First-principles data

## clean Si(111)-2×2 with adatoms, band of the Si-Si stretch of SiH2 bonded to C and Si (mixed with the motion of the slab's own bonds; one mode per cell) at the reacting site after the step SiH3CH3(g) → SiH2CH3* + H* (at an adatom and the nearest rest atom (bare Si and bare Si)), supercell cross-section 1.5 nm²
rev-vdW-DF2 results
remark: not checked against measurements; the product may have lower forms
infrared intensity (per cell, field normal to the surface): 0.0 km/mol

## Q³ α-cristobalite SiO2(101) surface (4.9 SiOH nm⁻²), band of the Si-O stretch of OH bonded to Si (mixed with the motion of the slab's own bonds; bend of OH bonded to Si; one mode per cell) at the reacting site before the step O-HfCl3* + N2H4 → O-HfCl2(NHNH2)* + HCl (earlier: HfCl4 binds at O-H and loses Cl as HCl), supercell cross-section 1.6 nm²
PBEsol results
remark: not checked against measurements; rough, from few k-points
infrared intensity (per cell, summed over both in-plane directions): 37 km/mol